amorphous multicomponent oxide with In, Ga and Zn cations in a mole ratio of 3:1:1, O atom (bonded to 2 In and 1 Ga; 2.01 Å from the defect) at interstitial H (charge -1; as a hydroxyl; nearest metals Ga at 2.5 Å, In at 2.6 Å, In at 2.7 Å, Zn at 2.8 Å and In at 2.8 Å) | LAK on r2SCAN geometries (remark: such values missed their lab check; a learned potential made the glass; it may ionize in a larger cell; metals trap two of the electrons, and in HSE06 such forms are almost never as stable as charge +1) | quadrupole coupling C_Q of ¹⁷O: 3.93 MHz
amorphous In-Ga-Zn oxide (In:Ga:Zn = 2:1:1), In atom (bonded to 6 O; 3.20 Å from the defect) at interstitial H (charge +1; as a hydroxyl; nearest metals Ga at 2.3 Å, In at 2.6 Å, In at 2.8 Å, Ga at 3.1 Å and In at 3.2 Å) | r2SCAN (remark: such values missed their lab check, which had only other elements; a learned potential made the glass; includes a lasting rearrangement of the glass) | quadrupole coupling C_Q of ¹¹⁵In: -215 MHz | field-gradient asymmetry η: 0.62
amorphous Si3N4 with surface NH2 (4.3 nm⁻²) and NH (4.3 nm⁻²), band of the symmetric N-H stretch of weakly hydrogen-bonded NH2 bonded to Si (mixed with the symmetric N-H stretch of weakly hydrogen-bonded NH2 bonded to Hf and Si; one mode per cell) at the reacting site after the step N-H* + HfCl4 → N-HfCl3* + HCl, 1.2 nm² cell | PBEsol (remark: not checked against measurements; one small patch, and a learned potential made the glass; the product may have lower forms; rough, from few k-points) | infrared intensity (per cell, summed over both in-plane directions): 130 km/mol
amorphous multicomponent oxide with In, Ga and Zn cations in a mole ratio of 2:3:1, O atom (bonded to 1 In and 2 Ga; 3.42 Å from the defect) at an O vacancy (charge +2; the missing O was bonded to 1 In and 2 Ga; nearest metals In at 2.0 Å, Ga at 2.3 Å, Ga at 2.5 Å, Ga at 3.5 Å and Ga at 3.7 Å) | r2SCAN (remark: not checked against measurements; a learned potential made the glass; includes a lasting rearrangement of the glass; without the cell's charged background, about 0.2 eV higher per unit of positive charge; with the core hole its sign may differ) | initial-state O 1s binding-energy shift (relative to its element's mean in the defect-free film): 0.57 eV | initial-state O 1s binding-energy shift (relative to the same atom without the defect): 0.20 eV
amorphous gallium zinc oxide with an atomic Ga:Zn ratio of 1:1, O atom (bonded to 1 Ga and 2 Zn; 3.85 Å from the defect) at interstitial H (charge +1; as a hydroxyl; nearest metals Ga at 2.4 Å, Zn at 2.6 Å, Ga at 3.2 Å, Zn at 3.4 Å and Zn at 3.6 Å) | HSE06 on r2SCAN geometries (remark: such values missed their lab check; a learned potential made the glass; includes a lasting rearrangement of the glass) | quadrupole coupling C_Q of ¹⁷O: 5.01 MHz
HF attack on a WO2(OH)-OWO2OH cluster representing WO3 with W–O bond rupture in aqueous medium, 1 further explicit water, etchant at 1 mol/L, a path on which the metal first binds the new group | LC-ωPBE-D3(BJ)/SMD//B3LYP-D4 (remark: this method missed its lab check; includes the metal's uptake of water; the metal may hold too few waters; forms with a further bridge, which can be much lower, were left out) | Gibbs energy of the reactant complex relative to the separated reactants (25 °C): 16.0 kJ/mol | Gibbs energy of the first transition state relative to the separated reactants (W-F forms and H transfer, 25 °C): 22.4 kJ/mol | Gibbs energy of the intermediate relative to the separated reactants (with the bond whole and a new group other than water on the metal, 25 °C): -36.1 kJ/mol | Gibbs energy of the product complex relative to the separated reactants (25 °C): 4.7 kJ/mol
fluorinated hexagonal (wurtzite) ZnO(10-10) with a surface F density of 11.9 nm⁻², C atom (in C2H6In; bonded to 3 H and In; C-In 2.15 Å) of reacted InMe3 (split into C2H6In (on F and O) and CH3 (on Zn)), coverage 0.75 per nm² | r2SCAN ΔSCF on r2SCAN+rVV10 geometries (remark: not checked against measurements; the surface is metastable, as it has a lower form; other products may be lower) | core-level C 1s binding-energy shift (relative to C bonded to 3 H and In in gaseous InMe3): 0.75 eV | initial-state part of the C 1s shift (relative to C bonded to 3 H and In in gaseous InMe3): 1.97 eV | final-state (screening) part of the C 1s shift (relative to C bonded to 3 H and In in gaseous InMe3): -1.22 eV
monoclinic ZrO2 [P21/c], Al on Zr's site next to Cl on O's site, charge -1, spin 1/2, on the O site with 3 Zr at a mean 2.09 Å, about C1 symmetry, nucleus: Zr with 6 O at 2.11 to 2.29 Å and 1 Cl at 2.52 Å, with the most spin | DD-PBE0 on HSE06 geometries | net spin on the atom (in its Voronoi cell): 0.346 electrons
interstitial O near the Al2O3/In0.5Ga0.5As(001) interface, the In0.5Ga0.5As being As-terminated, 3.1 Å into the In0.5Ga0.5As from interface 1, the upper As-terminated (001) face of In0.5Ga0.5As against Al2O3, bonded to 1 As + 1 Ga at charge 0, bonded to 1 Al + 1 Ga at charge -2 | TASK (remark: one site in one model; its depth differs with its charge; the same calculation in HSE06 missed its lab check) | transition level above valence band of In0.5Ga0.5As (0/-2): 0.47 eV
hydroxylated α-Al2O3(0001) substrate with 5.1 × 10¹⁴ terminal and 5.1 × 10¹⁴ bridging OH groups per cm², C atom (in C9H17N2Zr; bonded to 3 H and N; one of 4 alike) of the adsorbed product of the step O-H* + ZrCp(NMe2)3 → O-Zr(C5H5)(NMe2)2* + HNMe2, coverage 0.73 per nm² | PBEsol ΔSCF on r2SCAN+rVV10 geometries (remark: its lab check passed, but had no case like this; the product may have lower forms) | core-level C 1s binding energy (from the vacuum level of the adsorbate-free surface, calibrated to one measured line): 291.58 eV
the reactant complex of the gas-phase protolysis MoCl4F + HF → MoCl3F2 + HCl, doublet | ωB97X-D3(BJ) | H-Cl distance (bond that the reaction forms): 2.44 Å | H-Cl Mayer bond order (bond that the reaction forms): 0.05
gas-phase dissociative ionization e⁻ + SbMe2(OiPr) → SbMe2 + OiPr⁺ (rearranged) + 2 e⁻ | ωB97M-V//ωB97X-D3(BJ) (remark: not checked against measurements) | thermochemical threshold energy at 0 K: 8.57 eV
phosphosilicate glass with one P to eight Si (modelled as Si32P4O74), reaction P-O + HBr → P-Br + H-O of one molecule with one P-O bond, mean over 3 typical bonds | r2SCAN+rVV10 (remark: this method missed its lab check on reaction energies; the glass is a bond-switching model) | reaction energy (from the free gas and the empty glass, negative if favourable): 0.98 eV
Al2O3 on Ga-terminated GaAs(001), Ga atom (bonded to 1 O at 1.82 Å and 2 As at 2.37 to 2.38 Å; 0.0 Å from the defect's centre; 0.9 Å into the GaAs from the interface) at a Ga dangling bond (backed by two As and one O) (charge +1; 0.9 Å into the GaAs from the interface) in a stack | r2SCAN ΔSCF on HSE06 geometries (remark: atoms' shifts narrowly missed their lab check; one small model of the interface) | core-level Ga 2p binding-energy shift (relative to the mean line inside the GaAs without the defect): 1.00 eV
amorphous multicomponent oxide with In, Ga and Zn cations in a mole ratio of 2:1:3, In atom (bonded to 6 O; 3.72 Å from the defect) at interstitial H (charge -1; as a hydroxyl; nearest metals Zn at 2.5 Å, Zn at 2.6 Å, Zn at 2.6 Å, Ga at 2.7 Å and In at 2.7 Å) | r2SCAN (remark: not checked against measurements; a learned potential made the glass; it may ionize in a larger cell; metals trap two of the electrons, and in HSE06 such forms are almost never as stable as charge +1; without the cell's charged background, about 0.2 eV higher per unit of positive charge; with the core hole its sign may differ) | initial-state In 1s binding-energy shift (relative to its element's mean in the defect-free film): 0.41 eV | initial-state In 1s binding-energy shift (relative to the same atom without the defect): 0.11 eV
an extra Ir atom in amorphous Zn2SiO4, charge +3, Fermi level at mid-gap, mean over cells' lowest sites | r2SCAN (remark: not checked against measurements; a learned potential made the glass) | solution energy (against bulk Ir): 2.83 eV | solution energy (against a free Ir atom): -4.27 eV
hydrogen-terminated GaN(0001) surface, reaction AlCH3(g) + H* → AlH(CH3)* (insertion in a surface bond) at a surface Ga atom, H on three top atoms in four, 1.05 nm² cell | rev-vdW-DF2//r2SCAN+rVV10 (remark: not checked against measurements; a higher saddle may lie on the way; a lower path may exist) | activation barrier (from the adsorbed state): 2.65 eV | transition-state energy (relative to the separated reactants): 0.02 eV | reverse barrier: 2.14 eV
amorphous indium gallium oxide with an atomic In:Ga ratio of 2:1, O atom (neighbours Ga at 1.95 Å (which has 4 O), In at 2.23 Å (6 O), In at 2.24 Å (5 O), In at 2.35 Å (6 O); 2.42 Å from the defect) at an O vacancy (charge 0; the missing O was bonded to 2 In and 1 Ga; nearest metals In at 1.9 Å, In at 2.1 Å, Ga at 2.2 Å, In at 3.6 Å and In at 3.6 Å), 1 eV broadening, energy scale calibrated to ZnO's measured peak | LAK with a full core hole on r2SCAN geometries (remark: not checked against measurements; a learned potential made the glass; it may ionize in a larger cell) | peak cross-section of the O K-edge absorption (1st of 2 peaks): 1.34 Mb | peak cross-section of the O K-edge absorption (2nd of 2 peaks): 0.73 Mb
Nb/GaSe monolayer with one upper-face Se monovacancy (one Nb atom, no substrate) | RPBE on r2SCAN+rVV10 geometries (remark: not checked against measurements; assumes that the spin changes freely; leaving the opening costs more) | barrier to pass through the sheet from its deepest site: 3.52 eV
gaseous BClI2, name: chlorodiiodoborane | G0W0@ωB97X-D3(BJ)//ωB97X-D3(BJ) | binding energy of occupied level 7 (counted from the highest, with levels of like energy grouped): 13.9 eV | binding energy of occupied level 8 (counted from the highest, with levels of like energy grouped): 14.0 eV | binding energy of occupied level 9 (counted from the highest, with levels of like energy grouped): 16.8 eV
HfZrO4 [Pc], scandium-hydrogen pair (Sc_Hf–H_i), net spin 0 μB at charge 0 and 1 μB at charge -1 | r2SCAN (remark: one charge is never the lowest (negative U); one charge would lose its carrier to a band; the host itself traps this carrier about as well; this method missed its lab check) | transition level above valence band (0/-1): 4.56 eV | transition level below conduction band (0/-1): -0.09 eV
a 6-atom Mg cluster on Ru(0001), with a quarter layer of O in hcp hollows (2×2), unreacted with the surface | r2SCAN+rVV10 (remark: this method missed its lab check; a larger cell may hold a lower, longer shape; rests on an intact structure that is metastable against reacting with the surface; the slab's magnetism may be an artefact) | energy of the heaped or upright form less the flat-lying form: 1.82 eV
V_O–NH complex near the a-HfO2/monolayer WSe2 interface, 2.0 Å into the amorphous HfO2 from interface 1 | HSE06+D3(BJ) (remark: one site in one model; a metastable level; the passivant doesn't stay bonded at the defect; this method missed its lab check) | transition level above valence band of monolayer WSe2 (-1/-2): 0.00 eV
WSi2 [I4/mmm], iridium in an interstitial position | PBEsol on r2SCAN geometries (remark: not checked against measurements; may not be converged with the cell's size) | solution energy (against bulk Ir): 4.51 eV